K$_4$HBr$_3$ in Pm$\bar{3}$m, cubic was studied in r2SCAN+rVV10, where its magnetization M equals 0.00 μ_B/atom.
Within r2SCAN+rVV10, arsenic triselenide in R$\bar{3}$m, rhombohedral is found to have a magnetization M of 0.00 μ_B/atom.
ReTaC$_2$ in P$\bar{6}$m2, hexagonal was studied in r2SCAN, where its atomic volume equals 10.6 Å^3/atom.
Within r2SCAN, Ca2Cu2I in R-3m is found to have an atomic volume of 25.8 Å^3/atom.
AlSiS$_3$ in C2/m, monoclinic was studied in r2SCAN+rVV10, where its mass per unit volume equals 2.60 g cm⁻³, its ΔE vs. competing phases equals 39 meV atom⁻¹ and its cohesive energy per atom equals 4.49 eV per atom.
W$_3$VKO$_{12}$ in R3, rhombohedral was studied in r2SCAN, where its atomic volume equals 15.7 Å^3/atom.
HfPI in Pmmn, orthorhombic was studied in HSE06, where its theoretical energy band gap equals 0.69 eV.
Within r2SCAN, AgAuF4 in I4/mcm is found to have an ion-clamped dielectric constant (r²SCAN) of 4.07.
Within r2SCAN, TcAl3B8 in Fmmm is found to have an atomic volume of 8.4 Å^3/atom.
silver telluride in Cmcm, orthorhombic (spin polarisation off) was studied in HSE06, where its theoretical energy band gap equals 1.20 eV. In the lab, Ag2Te (P21/c) shows a band gap of 0.06 eV (bulk).
MnGe3Te4 in R3m was studied in r2SCAN+rVV10, where its electron effective mass m* equals 0.25 m0.
Within PBE, Ti$_2$CH in R$\bar{3}$m, rhombohedral is found to have a mass per unit volume of 4.51 g cm⁻³, a ΔE vs. competing phases of 9 meV atom⁻¹, a cohesive energy per atom of 5.87 eV per atom and a density of states at the Fermi energy of 0.58 per eV per atom.
211 MAX phase AlZr$_2$C was studied in phonons alone in PBEsol, at 300 K, where its electron mean free path at 300 K equals 9.8 nm.
Within a calculation of effective masses (r2SCAN on HSE06's structure, without spin-orbit coupling), NbBiBa$_2$O$_6$ in R$\bar{3}$, rhombohedral is found to have an average hole effective mass of 0.43 m0, an electron density-of-states effective mass of 1.36 m0, a lightest principal electron mass of 0.60 m0, an electron effective mass in the heaviest direction of 0.63 m0, an energy of the next band above the CBM at the same k-point, relative to the CBM of 0.37 eV and a m*$_{DOS}$,h of 0.71 m0.
Within r2SCAN+rVV10, Nb$_3$Na$_2$RbO$_9$ in P3c1, trigonal is found to have a mass per unit volume of 4.88 g cm⁻³, a ΔE vs. competing phases of 25 meV atom⁻¹ and a cohesive energy per atom of 6.02 eV per atom.
Within r2SCAN, quaternary Heusler CoFeMnSi is found to have a mass per unit volume of 7.63 g cm⁻³, a ΔE vs. competing phases of 71 meV atom⁻¹, a cohesive energy per atom of 4.63 eV per atom and a density of states at the Fermi energy of 0.30 per eV per atom.